Calculated properties

Crystal & Symmetry & System & Functional & Remark & Result \\
\hline
a-Ru24W36N40 & - & generated by melt quenching & DFT-PBEsol & a learned potential made the glass & density of states at the Fermi energy N(E_F) 0.48 states/(eV atom) \\
TiSi & No. 62 & random distribution of interstitial oxygen, c = 12.0/100 per lattice site & LDA on PBEsol geometries & a cell changed shape, which a film might not allow & DOS at E_F 0.42 states/(eV atom) \\
HfN & No. 225 & freestanding [110]-oriented nanowire, 0.6 nm in diameter,, 8 atoms per unit cell, composition Hf4N4 & PBEsol on rescaled r²SCAN geometries & - & DOS at E_F 0.198 states/(eV atom) \\
AuAl2 & No. 225 & freestanding 1.49 nm (110) film, 7-layer slab & PBEsol on rescaled r²SCAN geometries & - & DOS at E_F 0.354 states/(eV atom) \\
Ru & P63/mmc & randomly placed Mn atoms on Ru sites, 12.0 per 100 lattice sites, begun with parallel moments & DFT-PBEsol & - & DOS at E_F 0.82 states/(eV atom) \\
NbP & No. 109 & freestanding 0.67 nm (100) film, slab of 4 atomic layers, ordered N adlayer (2.6 atoms/nm²) on the top surface & DFT-r2SCAN & magnetic here, unlike the bulk, perhaps spuriously; functionals differ widely on its moments & density of states at the Fermi energy per conductor atom 0.603 states/(eV atom) \\
Al3Ir & No. 194 & freestanding [10-10]-oriented nanowire, 0.79 nm in diameter,, 24 atoms per unit cell, composition Al18Ir6 & DFT-r2SCAN & - & DOS at E_F 0.436 states/(eV atom) \\
a-Ru65Ta35 & - & generated by melt quenching & r²SCAN on PBEsol geometries & a learned potential made the glass & density of states at the Fermi energy N(E_F) 0.77 states/(eV atom) \\
NbAs & No. 109 & freestanding 1.13 nm (112) film, 10-atomic-layer slab, asymmetric termination, ordered O adsorption on the Nb-terminated top side at a coverage of 3.2 × 10¹⁴ atoms/cm² & DFT-r2SCAN & magnetic here, unlike the bulk, perhaps spuriously; functionals differ widely on its moments & density of states at the Fermi energy per conductor atom 0.0966 states/(eV atom) \\
ZrN & Fm-3m & randomly placed S atoms on N sites, 12.0 per 100 lattice sites, or 24% of the N sites & LDA on PBEsol geometries & - & DOS at E_F 0.37 states/(eV atom) \\
Ru2Al3 & No. 139 & freestanding 2.86 nm (001) film, 20 atomic layers, Al termination top and bottom, bulk-truncated d_12(Al–Ru) = 1.26 Å & PBEsol + non-self-consistent spin-orbit coupling on rescaled r²SCAN geometries & - & DOS at E_F 0.232 states/(eV atom) \\
NiAl & Pm-3m & free-standing 1.94 nm diameter [110] nanowire, 102 atoms per repeat, as Al51Ni51 & RPBE on rescaled r²SCAN geometries & - & DOS at E_F 0.524 states/(eV atom) \\
Mo3Si & No. 223 & freestanding [111]-oriented nanowire, 0.59 nm in diameter,, 16 atoms per unit cell, composition Mo12Si4 & PBEsol + non-self-consistent spin-orbit coupling on rescaled r²SCAN geometries & functionals differ widely on its moments & broadened density of states at the Fermi level (E_F in the band gap) 0.418 states/(eV atom) \\
Sc2Al & No. 194 & site-exchange disorder, LRO parameter 0.01, ordered = 1, random = 0 & DFT-PBEsol & the lattice partly rebuilt itself on relaxing; a cell changed shape, which a film might not allow & DOS at E_F 1.2 states/(eV atom); E − E_perfect per atom 0.159 eV/atom \\
Al3Hf & No. 139 & freestanding [100]-oriented nanowire, 0.47 nm in diameter,, D0₂₂ structure, 4 atoms per repeat, Al3Hf & RPBE on rescaled r²SCAN geometries & functionals differ widely on its moments; another spin state competes & DOS at E_F 1.62 states/(eV atom) \\
Al3Sc & No. 221 & randomly distributed substitutional Ge on Al sites, defect-to-lattice-site ratio 2.9:100, corresponding to 4% of the aluminum positions & DFT-PBEsol & - & DOS at E_F 0.36 states/(eV atom) \\